Computed values

Crystal & Symmetry & System & Functional & Remark & Result & experiment \\
\hline
Al₄NP₂As & #8 & - & r2SCAN & doubtful & reciprocal of the direction-averaged inverse hole effective mass 0.486 m_e & - \\
Mg3CdTe4 & P-43m & - & r2SCANh & - & atomic volume 33.9 Å³/atom & - \\
AlPO₄ & #63 & - & PBEsol & - & elastic Debye temperature θD 810.1 K & AlPO4 (α-quartz type, P3121): Debye temperature = 492.5 K (298 K, from elastic constants, ultrasonic pulse) \\
CsNaO & P4/nmm & - & r2SCAN & - & average electron effective mass 0.38 m_e & - \\
Ga3As2Sb & Pmn21 & on the lattice of Al3As2Sb & HSE06 & - & calculated smallest direct gap 0.545 eV & - \\
BeK₄As₂ & #166 & - & r2SCAN & - & formation energy from the elements -0.56 eV/atom & - \\
Pt₈La₂SrBa & #71 & - & r2SCAN+SOC & doubtful: it includes the strain energy of another functional's geometry & formation energy from the elements -0.95 eV/atom & - \\
Sc₄O & #221 & - & PBEsol & - & atomic volume 18.1 Å³/atom & - \\
YGeTe3 & P-31m & on the lattice of ScGeTe3 & r2SCAN+D3(BJ) & - & lowest zone-center optical phonon frequency (negative if imaginary) 41.83 cm⁻¹ & - \\
double perovskite NbLa₂LiO₆ & - & (001) in-plane biaxial strain of -1% & r2SCAN & - & E_strained − E_unstrained 1.346 meV per atom; avg. in-plane stress (+ = tension) -1.706 GPa & - \\
Sr2MgSb2 & Cmc21 & - & TASK & - & reciprocal of the direction-averaged inverse hole effective mass 0.667 m_e & - \\
In₂Pt₂CdSc & #115 & - & PBEsol & - & formation energy from the elements -0.58 eV/atom & - \\